rev-vdW-DF2//PBE0-D3(BJ) predicts that the gas-phase reaction cyclo[CH(SiI3)CHCHCHCH] → cyclo[CH(SiI2)CHCHCHCH] + I (remark: not checked against measurements) has a 298 K enthalpy of reaction of 271.8 kJ/mol.
CCSD(T)//ωB97X-D3(BJ) gives gaseous Ti(NH2)(NMe2) (name: amido(dimethylamido)titanium) (remark: not checked against measurements; a structure keeps a stray imaginary mode) a first vertical ionization energy of 6.10 eV, an ionization energy (adiabatic) of 6.04 eV and an E(neutral) − E(anion) with both at the neutral equilibrium geometry of 0.37 eV.